First-principles data

Calculations on [Zr(H2O)8]⁴⁺ in the aqueous phase (square antiprismatic, spin multiplicity 1) with B3LYP-D4/C-PCM with no outer waters yield a min. Zr–water bond length of 2.207 Å and a longest Zr–OH2 bond length of 2.224 Å.